the reaction Ni(PF3)4* → Ni(PF3)3* + PF3* on Al/Ni-terminated NiAl(110) precovered with 21.9 Ni per nm² (1.64 nm² cell) was studied in optB88-vdW//rev-vdW-DF2 (remark: the same calculation in rev-vdW-DF2 missed its lab check on clean surfaces' barriers; the program warned about an electronic state; only an estimate, as no saddle converged; further bonds break past the saddle), where its forward activation barrier from the adsorbed reactant equals 0.36 eV, its transition-state energy referenced to the vapour-phase reactant equals -0.39 eV and its transition-state destabilization relative to the clean surface, both energies referenced to the gas (positive = less stable) equals -0.96 eV.
The band of the Si-O stretch of O bonded to Hf and Si (one mode per cell) at the reacting site after the step O-H* + Hf(NMe2)4 → O-Hf(NMe2)3* + HNMe2 on (0001) face of beta-Si3N4 carrying 6.0 OH sites and 6.0 NH sites per nm² (1.5 nm² cell) was studied in r2SCAN+rVV10 (remark: the product may have lower forms), where its average length of the stretching bonds equals 1.609 Å, its Cartesian IFC between the bonded atoms in the bond direction equals 26.7 eV/Å² and its participation of the named motion in the band equals 59 %.
Within DFT (r2SCAN), cleavage fracture on (001) planes in tetragonal silicon dioxide [No. 136] (rutile-type structure, with a stepped cut in a cell of 5.92 × 5.92 Å) (remark: not checked against measurements; may depend on the slab's thickness) is found to have a relaxed work of separation W_sep for the lowest-energy structure found with r2SCAN (both surfaces combined) of 4.42 J/m².
Ge on Ga's site next to N on O's site in β-Ga2O3 [C2/m] (charge +1, spin 1/2, on the Ga site with 4 O at a mean 1.84 Å and the O site with 3 Ga at a mean 1.87 Å, about C1 symmetry, nucleus: Ga with 4 O at 1.83 to 1.86 Å, 3.42 Å from the atom with the most spin) was studied in r2SCAN on HSE06 geometries (remark: the isotropic part lacks core polarization; in a test radical the isotropic part was over 25% off the all-electron value), where its gallium-69 contact hyperfine constant equals -9.49 MHz and its anisotropic part (A∥ − a_iso)/2 of the ⁶⁹Ga hyperfine interaction equals 0.44 MHz.
Within rev-vdW-DF2, I elimination from adsorbed cyclo[CH(SiI2)CHCHCHCH] to cyclo[CH(SiI)CHCHCHCH]* and I* on the C54-TiSi2(131) surface terminated by both Si and Ti (axes a < b < c) is found to have a Si-I separation at the saddle point for the dissociating bond of 3.72 Å, a magnitude of the imaginary frequency at the transition state in the rigid-slab approximation of 34 cm-1, a net Bader charge of the adsorbate at the transition state of -1.83 e and a ZPVE correction to the forward barrier height of 0.00 eV.
Within HSE06 on r2SCAN geometries, an O atom (neighbours Ga at 1.86 Å (which has 4 O), Ga at 1.96 Å (4 O), Zn at 2.06 Å (5 O), Ga at 2.13 Å (6 O); 2.61 Å from the defect) at an O vacancy holding one H (charge +1; as H on metal; the missing O was bonded to 3 Ga; nearest metals Ga at 1.8 Å, Ga at 2.1 Å, Ga at 2.9 Å, Ga at 3.1 Å and Ga at 3.7 Å) in amorphous GaZnO_x (Ga/Zn = 5/1) (remark: such values missed their lab check; a learned potential made the glass; includes a lasting rearrangement of the glass) is found to have a C_Q(¹⁷O) of 3.00 MHz and an asymmetry parameter of the nuclear quadrupole interaction of 0.49.
Within harmonic transition-state theory on r2SCAN+rVV10//rev-vdW-DF2, MoO2Br2* dissociation to MoOBr2* + O* on B/Mo(321) with 16.2 B atoms/nm² (1.11 nm² cell) (remark: the same calculation in rev-vdW-DF2 missed its lab check on clean surfaces' barriers; the barrier may be too high, as the path starts above the reactants' lowest state; the surface itself rearranges; the layer rearranges into a higher form than its reference, and a lower one may exist; the search may have missed a lower arrangement of the layer; a lower path, on which other bonds change too, may exist; may be too fast, as any rise to the separated fragments isn't counted; further bonds break past the saddle) is found to have a log10 of the fraction of gas-phase collisions with the surface that lead to reaction at 300 °C of 0.0.
An In atom (bonded to 6 O at 2.10 to 2.35 Å) in amorphous form of In2O3 (defect-free, quenched sample 7) was studied in r2SCAN with semicore states (remark: such values missed their lab check, which had only other elements; a learned potential made the glass), where its ¹¹⁵In nuclear quadrupole coupling constant (C_Q) equals -247 MHz.